## Ni2Al3 [P-3m1], Re migration by the vacancy mechanism, on Al's site, paired with a vacancy of Al
PBEsol on r²SCAN geometries results
remark: the same calculation in r2SCAN missed its lab check
diffusion activation energy at constant vacancy concentration: 1.03 eV

## NbC [Fm-3m], Pt migration by the vacancy mechanism, on Nb's site, paired with a vacancy of Nb
PBEsol on r²SCAN geometries results
remark: the same calculation in r2SCAN missed its lab check; the ideal crystal is unstable in this method
diffusion activation energy at constant vacancy concentration: 3.42 eV

## nickel disilicide [Fm-3m, #225], Ag diffusing by the vacancy mechanism, from substitutional Ag on the Ni sublattice plus an Ni vacancy, the most stable pair having Ag on an Si site
PBEsol on r²SCAN geometries results
remark: the same calculation in r2SCAN missed its lab check; an upper bound
diffusion activation energy at constant vacancy concentration: 2.55 eV

## AlIr [Pm-3m, #221], Mn diffusing by the vacancy mechanism, on the Ir sublattice, in a pair with one Ir vacancy
PBEsol on r²SCAN geometries results
remark: the same calculation in r2SCAN missed its lab check; may not be converged with the cell's size; an upper bound
diffusion activation energy at constant vacancy concentration: 4.84 eV

## Al3Ru2 [I4/mmm, #139], Bi diffusing by the vacancy mechanism, on the Al sublattice, in a pair with one Al vacancy
PBEsol on r²SCAN geometries results
remark: the same calculation in r2SCAN missed its lab check; an upper bound
diffusion activation energy at constant vacancy concentration: 0.95 eV

## Ti2CN [I41/amd, #141], Li diffusing by the vacancy mechanism, atomically ordered alloy, impurity substituting for titanium and paired with a vacant titanium site
PBEsol on r²SCAN geometries results
remark: the same calculation in r2SCAN missed its lab check
diffusion activation energy at constant vacancy concentration: 4.01 eV

## rhodium aluminide [Pm-3m, #221], La diffusing by the vacancy mechanism, on the Rh sublattice, in a pair with one Rh vacancy
PBEsol on r²SCAN geometries results
remark: the same calculation in r2SCAN missed its lab check; may not be converged with the cell's size; an upper bound
diffusion activation energy at constant vacancy concentration: 2.73 eV

## NiAl [Pm-3m], Os migration by the vacancy mechanism, on Ni's site, paired with a vacancy of Ni
optB86b-vdW on r²SCAN geometries results
remark: the same calculation in r2SCAN missed its lab check
diffusion activation energy at constant vacancy concentration: 3.61 eV

## tungsten monocarbide [P-6m2, #187], Os diffusing by the vacancy mechanism, on the C sublattice, in a pair with one C vacancy
PBEsol on r²SCAN geometries results
remark: the same calculation in r2SCAN missed its lab check; an upper bound
diffusion activation energy at constant vacancy concentration: 2.26 eV

## TiSi2 [Fddd], Bi migration by the vacancy mechanism, on Si's site, paired with a vacancy of Si, axes a < b < c
PBEsol on r²SCAN geometries results
remark: the same calculation in r2SCAN missed its lab check
diffusion activation energy at constant vacancy concentration: 0.51 eV

## niobium disilicide [P6222, #180], Os diffusing by the vacancy mechanism, on the Nb sublattice, in a pair with one Nb vacancy
RPBE on r²SCAN geometries results
remark: the same calculation in r2SCAN missed its lab check; an upper bound
diffusion activation energy at constant vacancy concentration: 4.55 eV

## vanadium mononitride [P-6m2, #187], Y diffusing by the vacancy mechanism, substituting for V, as a complex with a vacant V site
optB86b-vdW on r²SCAN geometries results
remark: the same calculation in r2SCAN missed its lab check; a structure wasn't relaxed in its final electronic state
diffusion activation energy at constant vacancy concentration: 1.63 eV